Simulation summary

| crystal | space group | system | functional | remark | result | lab value |
|---|---|---|---|---|---|---|
| rutile PbO<sub>2</sub> | - | +1.5% biaxial strain in the (110) plane, other dimensions held | r²SCAN | - | calculated bandgap energy 0.00 eV | unstrained PbO2 (β, P42/mnm): optical gap 1.7 eV |
| vacancy-ordered double perovskite Rb<sub>2</sub>SnCl<sub>6</sub> | - | - | HSE06+BSE | - | binding energy of the lowest zero-momentum exciton 1.319 eV; lowest dipole-allowed exciton energy 3.191 eV | - |
| Ba<sub>2</sub>GaNbO<sub>6</sub> | Fm-3m | +3% biaxial strain in the (111) plane | r²SCAN | - | static k value 66.3 | - |
| Ga<sub>3</sub>AlNAs<sub>3</sub> | Pm | - | LDA | without LO-TO splitting | top zone-centre optical mode 523 1/cm | - |
| In<sub>6</sub>N<sub>2</sub>P<sub>2</sub>SbAs | P1 | - | optB86b-vdW | - | electronic DOS in a window of about ±0.4 eV centered on the Fermi energy 0.086 states/eV per atom | - |
| BaSiCl<sub>6</sub> | Fm-3m | - | GGA-PBEsol | - | static k value 7.7 | - |
| PtCo<sub>3</sub>Al<sub>4</sub> | P4/mmm | - | HSE | - | lowest optical-branch frequency at the BZ center (negative for an imaginary mode) 64.43 1/cm | - |
| Cd<sub>3</sub>SnS<sub>2</sub>Te<sub>2</sub> | P3m1 | at 6 GPa | HSE | - | calculated bandgap energy 0.72 eV | - |